| formula | system | theory | remark | shortest Mn-N distance from the solute [Å] | shortest Mn-Al distance from the solute [Å] | shortest Mn-Sc distance from the solute [Å] | Bader charge of the Mn solute [e] | Hirshfeld magnetic moment of the Mn solute [μB] | Voronoi volume of the Mn solute [Å³] |
|---|---|---|---|---|---|---|---|---|---|
| Al-site Mn at the commensurate Al3Sc(111)/TaN(0001) heterointerface, with TaN in the WC structure type and N-terminated | energetically preferred site, 0.87 nm² of interface per solute atom, 1:4 surface cells matched at 0°, mismatch strain of -1.6% and -1.6% taken up by TaN | DFT-r2SCAN | an idealized interface, with no sites tried inside the TaN | 2.11 | 2.84 | 2.88 | 0.33 | 3.56 | 13.1 |